Calculated properties

CuAuAg4 (C2/m) / HISS / density of states within about 0.4 eV of the Fermi energy: 0.216 states/eV per atom
GdYIr3Ga (R3m) / PBEsol / density of states within about 0.4 eV of the Fermi energy: 0.637 states/eV per atom / spin polarization around the Fermi energy: -0.37 % / highest Γ-point phonon frequency of the simulation cell: 278.0 cm^-1 / maximum local spin moment: 6.970 μB / E_mix (ref. Y2Ir3Ga and Gd2Ir3Ga, both R-3m): 1.493 meV atom⁻¹
HfZrW2V4Ge4 (I4mm) / WC / density of states within about 0.4 eV of the Fermi energy: 0.627 states/eV per atom
L12 FePt3 / r2SCAN+SOC (remark: not the ground state) / density of states within about 0.4 eV of the Fermi energy: 0.829 states/eV per atom / maximum local spin moment: 3.506 μB / highest atom-resolved orbital moment m_L in absolute value: 0.075 μB; vs experiment: ordered moment = 3.3 μB (Cu3Au type, for Fe, atomically ordered, neutron diffraction)
Eu10MgCd (I4/mmm) / PBEsol / density of states within about 0.4 eV of the Fermi energy: 3.703 states/eV per atom / spin polarization around the Fermi energy: 76.97 % / G_Hill: 14.13 GPa / VRH-averaged elastic modulus E: 34.13 GPa / elastic constant C11: 35.96 GPa / elastic constant C12: 7.29 GPa
La4Ga2Si3Ge3 (C2) / vdW-DF2 / density of states within about 0.4 eV of the Fermi energy: 0.499 states/eV per atom / E_mix (ref. La2GaSi3 and La2GaGe3, both Imm2): 9.475 meV atom⁻¹
Ni2Cu3Al2 (C2/m) / r2SCAN / density of states within about 0.4 eV of the Fermi energy: 0.392 states/eV per atom / highest Γ-point phonon frequency of the simulation cell: 381.7 cm^-1
TaNb2Si3C6 (P3m1) / LDA (VWN) / density of states within about 0.4 eV of the Fermi energy: 0.327 states/eV per atom